When a nearest-neighbor N_P–Si_In pair in zinc-blende InP (defect charge +1, point group C3v) is calculated with RPBE at r²SCAN's lattice, the N–Si bond length at the defect (64-site supercell, single k-point) is 1.804 angstrom.